{"compound": "C₃F", "space_group": "R3̄m, rhombohedral", "system": "temperature: 300", "method": "Boltzmann equation in r2SCAN+rVV10", "average κ_L at 300 K (BTE, r2SCAN) [W/mK]": 283.21, "mean relative phonon linewidth at 300 K (dispersion-corrected r2SCAN) [%]": 0.1, "proportion of κ_L due to wave-like phonon tunnelling at 300 K (Boltzmann equation, r2SCAN) [%]": 0.03}
{"compound": "NaLa2Ga3GeAs4O2", "space_group": "P3m1", "system": "temperature: 300", "method": "Boltzmann equation in r2SCAN", "remark": "without scattering by electrons", "average κ_L at 300 K (BTE, r2SCAN) [W/mK]": 5.17, "lattice thermal conductivity along the least conductive direction at 300 K (r2SCAN) [W/mK]": 0.76, "maximum-to-minimum directional phonon thermal conductivity ratio at 300 K from the r²SCAN functional": 9.7}
{"compound": "NaGa₃N₃H", "space_group": "P3m1, trigonal", "system": "temperature: 300", "method": "Boltzmann equation in r2SCAN", "average κ_L at 300 K (BTE, r2SCAN) [W/mK]": 34.09, "lattice thermal conductivity along the least conductive direction at 300 K (r2SCAN) [W/mK]": 7.47, "maximum-to-minimum directional phonon thermal conductivity ratio at 300 K from the r²SCAN functional": 6.3, "r2SCAN average phonon linewidth-to-frequency ratio at 300 K [%]": 0.6, "proportion of κ_L due to wave-like phonon tunnelling at 300 K (Boltzmann equation, r2SCAN) [%]": 0.25}
{"compound": "zinc-blende BP", "system": "temperature: 300, grain: 20", "method": "Boltzmann equation in r2SCAN", "average κ_L at 300 K (BTE, r2SCAN) [W/mK]": 470.16, "lattice contribution to the thermal conductivity along the least conducting axis at 300 K, calculated by solving the BTE with the r²SCAN functional [W/mK]": 470.16, "max/min LTC anisotropy at 300 K (DFT-r2SCAN + BTE)": 1.00, "average frequency-normalised phonon linewidth at 300 K (Boltzmann transport, r2SCAN) [%]": 0.15, "proportion of κ_L due to wave-like phonon tunnelling at 300 K (Boltzmann equation, r2SCAN) [%]": 0.11, "average lattice thermal conductivity at 300 K for a grain size of 20 nm (r2SCAN) [W/mK]": 33.6, "lab value": "thermal conductivity = 540 W/(m K)"}
{"compound": "Na₄InGa₃Bi₂Sb₁₄", "space_group": "Pm, monoclinic", "system": "temperature: 300", "method": "Boltzmann equation in r2SCAN+rVV10", "average κ_L at 300 K (BTE, r2SCAN) [W/mK]": 0.47, "lattice contribution to the thermal conductivity along the least conducting axis at 300 K, calculated by solving the BTE with the r²SCAN functional [W/mK]": 0.26, "max/min LTC anisotropy at 300 K (DFT-r2SCAN + BTE)": 3.27, "average frequency-normalised phonon linewidth at 300 K (Boltzmann transport, r2SCAN) [%]": 6.93, "proportion of κ_L due to wave-like phonon tunnelling at 300 K (Boltzmann equation, r2SCAN) [%]": 27.14}
{"compound": "Cu₂HgSiSe₄", "space_group": "I4̄2m, tetragonal", "system": "temperature: 300", "method": "Boltzmann equation in r2SCAN", "average κ_L at 300 K (BTE, r2SCAN) [W/mK]": 1.36, "lattice contribution to the thermal conductivity along the least conducting axis at 300 K, calculated by solving the BTE with the r²SCAN functional [W/mK]": 1.16, "max/min LTC anisotropy at 300 K (DFT-r2SCAN + BTE)": 1.26, "average frequency-normalised phonon linewidth at 300 K (Boltzmann transport, r2SCAN) [%]": 4.08, "proportion of κ_L due to wave-like phonon tunnelling at 300 K (Boltzmann equation, r2SCAN) [%]": 7.50}
{"compound": "RbGaSb₄ (rubidium gallium antimonide)", "space_group": "Pnma, orthorhombic", "system": "temperature: 300", "method": "Boltzmann equation in r2SCAN+rVV10", "average κ_L at 300 K (BTE, r2SCAN) [W/mK]": 1.68, "lattice contribution to the thermal conductivity along the least conducting axis at 300 K, calculated by solving the BTE with the r²SCAN functional [W/mK]": 0.73, "max/min LTC anisotropy at 300 K (DFT-r2SCAN + BTE)": 4.85, "average frequency-normalised phonon linewidth at 300 K (Boltzmann transport, r2SCAN) [%]": 1.09, "proportion of κ_L due to wave-like phonon tunnelling at 300 K (Boltzmann equation, r2SCAN) [%]": 4.38}
{"compound": "BiInSnGeTe₆", "space_group": "P3̄, trigonal", "system": "temperature: 300", "method": "Boltzmann equation in r2SCAN+rVV10", "average κ_L at 300 K (BTE, r2SCAN) [W/mK]": 1.43, "lattice contribution to the thermal conductivity along the least conducting axis at 300 K, calculated by solving the BTE with the r²SCAN functional [W/mK]": 0.61, "max/min LTC anisotropy at 300 K (DFT-r2SCAN + BTE)": 3.00, "average frequency-normalised phonon linewidth at 300 K (Boltzmann transport, r2SCAN) [%]": 2.52, "proportion of κ_L due to wave-like phonon tunnelling at 300 K (Boltzmann equation, r2SCAN) [%]": 7.78}
{"compound": "Ba₃Al₂Sb₄ (barium aluminum antimonide)", "space_group": "Pnnm, orthorhombic", "system": "temperature: 300", "method": "Boltzmann equation in r2SCAN", "average κ_L at 300 K (BTE, r2SCAN) [W/mK]": 2.00, "lattice contribution to the thermal conductivity along the least conducting axis at 300 K, calculated by solving the BTE with the r²SCAN functional [W/mK]": 1.37, "max/min LTC anisotropy at 300 K (DFT-r2SCAN + BTE)": 2.10, "average frequency-normalised phonon linewidth at 300 K (Boltzmann transport, r2SCAN) [%]": 1.39, "proportion of κ_L due to wave-like phonon tunnelling at 300 K (Boltzmann equation, r2SCAN) [%]": 5.91}
{"compound": "GaAl₄P₅ (gallium aluminum phosphide)", "space_group": "Cmc2₁, orthorhombic", "system": "temperature: 300, grain: 20", "method": "Boltzmann equation in r2SCAN+rVV10", "average κ_L at 300 K (BTE, r2SCAN) [W/mK]": 39.63, "lattice contribution to the thermal conductivity along the least conducting axis at 300 K, calculated by solving the BTE with the r²SCAN functional [W/mK]": 33.29, "max/min LTC anisotropy at 300 K (DFT-r2SCAN + BTE)": 1.35, "average frequency-normalised phonon linewidth at 300 K (Boltzmann transport, r2SCAN) [%]": 0.38, "proportion of κ_L due to wave-like phonon tunnelling at 300 K (Boltzmann equation, r2SCAN) [%]": 0.70, "average lattice thermal conductivity at 300 K for a grain size of 20 nm (r2SCAN+rVV10) [W/mK]": 5.7}
{"compound": "ZrCuSiAs-type LaZnAsO", "system": "temperature: 300", "method": "Boltzmann equation in r2SCAN", "average κ_L at 300 K (BTE, r2SCAN) [W/mK]": 5.95, "lattice thermal conductivity along the least conductive direction at 300 K (r2SCAN) [W/mK]": 3.06, "maximum-to-minimum directional phonon thermal conductivity ratio at 300 K from the r²SCAN functional": 2.4, "r2SCAN average phonon linewidth-to-frequency ratio at 300 K [%]": 2.0, "proportion of κ_L due to wave-like phonon tunnelling at 300 K (Boltzmann equation, r2SCAN) [%]": 2.38}
{"compound": "ScSbO₃", "space_group": "R3̄, rhombohedral", "system": "temperature: 300", "method": "Boltzmann equation in r2SCAN+rVV10", "average κ_L at 300 K (BTE, r2SCAN) [W/mK]": 15.14, "mean relative phonon linewidth at 300 K (dispersion-corrected r2SCAN) [%]": 1.4, "proportion of κ_L due to wave-like phonon tunnelling at 300 K (Boltzmann equation, r2SCAN) [%]": 1.27}
{"compound": "Hg2AsP3", "space_group": "P21", "system": "temperature: 300", "method": "Boltzmann equation in r2SCAN+rVV10", "average κ_L at 300 K (BTE, r2SCAN) [W/mK]": 1.16, "lattice contribution to the thermal conductivity along the least conducting axis at 300 K, calculated by solving the BTE with the r²SCAN functional [W/mK]": 0.90, "max/min LTC anisotropy at 300 K (DFT-r2SCAN + BTE)": 1.59, "average frequency-normalised phonon linewidth at 300 K (Boltzmann transport, r2SCAN) [%]": 2.35, "proportion of κ_L due to wave-like phonon tunnelling at 300 K (Boltzmann equation, r2SCAN) [%]": 5.13}
{"compound": "ScWO4", "space_group": "C2/m", "system": "temperature: 300", "method": "Boltzmann equation in r2SCAN", "average κ_L at 300 K (BTE, r2SCAN) [W/mK]": 14.16, "lattice thermal conductivity along the least conductive direction at 300 K (r2SCAN) [W/mK]": 7.85, "maximum-to-minimum directional phonon thermal conductivity ratio at 300 K from the r²SCAN functional": 2.8, "r2SCAN average phonon linewidth-to-frequency ratio at 300 K [%]": 1.6, "proportion of κ_L due to wave-like phonon tunnelling at 300 K (Boltzmann equation, r2SCAN) [%]": 3.83}
{"compound": "MgO₂ (magnesium oxide)", "space_group": "Pbca, orthorhombic", "system": "temperature: 300", "method": "Boltzmann equation in r2SCAN", "average κ_L at 300 K (BTE, r2SCAN) [W/mK]": 31.85, "lattice thermal conductivity along the least conductive direction at 300 K (r2SCAN) [W/mK]": 31.2, "max/min LTC anisotropy at 300 K (DFT-r2SCAN + BTE)": 1.04, "average frequency-normalised phonon linewidth at 300 K (Boltzmann transport, r2SCAN) [%]": 0.88, "proportion of κ_L due to wave-like phonon tunnelling at 300 K (Boltzmann equation, r2SCAN) [%]": 3.31}
{"compound": "PdB₅P₇O₂₆", "space_group": "P2, monoclinic", "system": "temperature: 300", "method": "Boltzmann equation in r2SCAN", "average κ_L at 300 K (BTE, r2SCAN) [W/mK]": 12.67, "lattice thermal conductivity along the least conductive direction at 300 K (r2SCAN) [W/mK]": 5.39, "maximum-to-minimum directional phonon thermal conductivity ratio at 300 K from the r²SCAN functional": 3.2, "r2SCAN average phonon linewidth-to-frequency ratio at 300 K [%]": 0.9, "proportion of κ_L due to wave-like phonon tunnelling at 300 K (Boltzmann equation, r2SCAN) [%]": 5.13}
{"compound": "La₂SnO₅ (lanthanum tin oxide)", "space_group": "Pnma, orthorhombic", "system": "temperature: 300", "method": "Boltzmann equation in r2SCAN", "average κ_L at 300 K (BTE, r2SCAN) [W/mK]": 4.67, "lattice thermal conductivity along the least conductive direction at 300 K (r2SCAN) [W/mK]": 3.21, "maximum-to-minimum directional phonon thermal conductivity ratio at 300 K from the r²SCAN functional": 2.2, "r2SCAN average phonon linewidth-to-frequency ratio at 300 K [%]": 2.6, "proportion of κ_L due to wave-like phonon tunnelling at 300 K (Boltzmann equation, r2SCAN) [%]": 9.26}
{"compound": "Ag₃Be₈Ga₂AlO₁₄", "space_group": "P3̄m1, trigonal", "system": "temperature: 300", "method": "Boltzmann equation in r2SCAN", "average κ_L at 300 K (BTE, r2SCAN) [W/mK]": 38.63, "r2SCAN average phonon linewidth-to-frequency ratio at 300 K [%]": 0.7, "proportion of κ_L due to wave-like phonon tunnelling at 300 K (Boltzmann equation, r2SCAN) [%]": 1.57}
{"compound": "CuInSiTe₄", "space_group": "I4̄, tetragonal", "system": "temperature: 300", "method": "Boltzmann equation in r2SCAN", "average κ_L at 300 K (BTE, r2SCAN) [W/mK]": 3.93, "lattice contribution to the thermal conductivity along the least conducting axis at 300 K, calculated by solving the BTE with the r²SCAN functional [W/mK]": 3.08, "max/min LTC anisotropy at 300 K (DFT-r2SCAN + BTE)": 1.42, "average frequency-normalised phonon linewidth at 300 K (Boltzmann transport, r2SCAN) [%]": 1.28, "proportion of κ_L due to wave-like phonon tunnelling at 300 K (Boltzmann equation, r2SCAN) [%]": 1.21}
{"compound": "Cd₂SeS", "space_group": "P4̄m2, tetragonal", "system": "temperature: 300", "method": "Boltzmann equation in r2SCAN", "average κ_L at 300 K (BTE, r2SCAN) [W/mK]": 8.97, "lattice contribution to the thermal conductivity along the least conducting axis at 300 K, calculated by solving the BTE with the r²SCAN functional [W/mK]": 8.84, "max/min LTC anisotropy at 300 K (DFT-r2SCAN + BTE)": 1.02, "r2SCAN average phonon linewidth-to-frequency ratio at 300 K [%]": 2.3, "proportion of κ_L due to wave-like phonon tunnelling at 300 K (Boltzmann equation, r2SCAN) [%]": 0.62}
{"compound": "TiAuIn intermetallic", "space_group": "F4̄3m, cubic", "system": "temperature: 300", "method": "Boltzmann equation in r2SCAN", "average κ_L at 300 K (BTE, r2SCAN) [W/mK]": 13.18, "lattice contribution to the thermal conductivity along the least conducting axis at 300 K, calculated by solving the BTE with the r²SCAN functional [W/mK]": 13.18, "max/min LTC anisotropy at 300 K (DFT-r2SCAN + BTE)": 1.00, "average frequency-normalised phonon linewidth at 300 K (Boltzmann transport, r2SCAN) [%]": 0.80, "proportion of κ_L due to wave-like phonon tunnelling at 300 K (Boltzmann equation, r2SCAN) [%]": 1.00}
{"compound": "HfB2O5", "space_group": "P21/c", "system": "temperature: 300", "method": "Boltzmann equation in r2SCAN", "average κ_L at 300 K (BTE, r2SCAN) [W/mK]": 13.19, "lattice contribution to the thermal conductivity along the least conducting axis at 300 K, calculated by solving the BTE with the r²SCAN functional [W/mK]": 11.86, "max/min LTC anisotropy at 300 K (DFT-r2SCAN + BTE)": 1.34, "average frequency-normalised phonon linewidth at 300 K (Boltzmann transport, r2SCAN) [%]": 0.87, "proportion of κ_L due to wave-like phonon tunnelling at 300 K (Boltzmann equation, r2SCAN) [%]": 3.52}
{"compound": "LaNb3S6", "space_group": "P6322", "system": "temperature: 300", "method": "Boltzmann equation in r2SCAN+rVV10", "average κ_L at 300 K (BTE, r2SCAN) [W/mK]": 7.76, "lattice contribution to the thermal conductivity along the least conducting axis at 300 K, calculated by solving the BTE with the r²SCAN functional [W/mK]": 4.18, "max/min LTC anisotropy at 300 K (DFT-r2SCAN + BTE)": 2.29, "average frequency-normalised phonon linewidth at 300 K (Boltzmann transport, r2SCAN) [%]": 0.53, "proportion of κ_L due to wave-like phonon tunnelling at 300 K (Boltzmann equation, r2SCAN) [%]": 1.48}
{"compound": "Al₂SnO₅ (aluminum tin oxide)", "space_group": "Cm, monoclinic", "system": "temperature: 300, grain: 1", "method": "Boltzmann equation in r2SCAN", "average κ_L at 300 K (BTE, r2SCAN) [W/mK]": 23.64, "lattice contribution to the thermal conductivity along the least conducting axis at 300 K, calculated by solving the BTE with the r²SCAN functional [W/mK]": 11.96, "max/min LTC anisotropy at 300 K (DFT-r2SCAN + BTE)": 3.24, "average frequency-normalised phonon linewidth at 300 K (Boltzmann transport, r2SCAN) [%]": 0.97, "proportion of κ_L due to wave-like phonon tunnelling at 300 K (Boltzmann equation, r2SCAN) [%]": 0.94, "κ_l,avg at T = 300 K and grain size d = 1 nm from r²SCAN Boltzmann transport calculations [W/mK]": 1.60}